NiCoIr2 (C2/m) was studied in MACE-MPA-0 (machine-learned potential), where its bulk elastic modulus equals 294 GPa.
Zn2GeSiSbP3 (P1) was studied in GGA-PBEsol, where its bulk elastic modulus equals 77 GPa.
KRbH2I4 (I222) was studied in HSE, where its bulk elastic modulus equals 9 GPa.
Mo2SSe2Te (Pm) was studied in rVV10, where its bulk elastic modulus equals 47 GPa.
Within HISS, Ru2SrGeAs (I4mm) is found to have a bulk elastic modulus of 91 GPa.
Within PET-OMat-S (machine-learned potential), Al2RhPt3Y2 (P3m1) is found to have a bulk elastic modulus of 121 GPa.
Ba4Au2AsP (P2/m) was studied in GGA-PBEsol, where its bulk elastic modulus equals 29 GPa.
Within r²SCAN, Cu5Cr (Cmmm) (remark: not the ground state) is found to have a bulk elastic modulus of 143 GPa.
Within PET-OMat-S (machine-learned potential), SnIn7Au2 (P1) is found to have a bulk elastic modulus of 48 GPa.
Y2BaO2 (I4/mmm) was studied in MACE-MPA-0 (machine-learned potential), where its bulk elastic modulus equals 32 GPa.
Mg2Sb3As (C2) was studied in HSE12s, where its bulk elastic modulus equals 34 GPa.
In experiments on TaN (phase not stated), the bulk modulus is 288 GPa. tantalum mononitride (TaN) (Pm-3m) was studied in GGA-PBEsol, where its bulk elastic modulus equals 297 GPa.